Computed values

ZrPtNi3Pd in Cc
functional: hybrid DFT (HSE06)
remark: doubtful: it includes the strain energy of another functional's geometry
energy of formation: -0.5 eV/atom